DFT results

With HSE06, we obtain for Ag2SnS2Te (Cmc21) a volume of 28 Å³ per atom.